First-principles data

Compound; System; Functional; Remark; Nuclear quadrupole coupling constant C_Q of ¹⁷O [MHz]
reduced-density amorphous InGaZnO4 (ρ = 5.53 g cm⁻³); "O atom (bonded to 4 Zn; 2.97 Å from the defect) at an O vacancy (charge +2; the missing O was bonded to 1 In, 1 Ga and 2 Zn; nearest metals Ga at 2.4 Å, In at 2.5 Å, Zn at 2.5 Å, Zn at 2.8 Å and Ga at 3.2 Å)"; LAK on r2SCAN geometries; "such values missed their lab check; a learned potential made the glass"; 2.81